diamond (C), Cu interstitial defect, q = +1 by r²SCAN -> Cu-C bond length (4 nearest C atoms) 1.74 Å, interatomic distance r between Cu and its 5th–10th closest C atoms 1.92 Å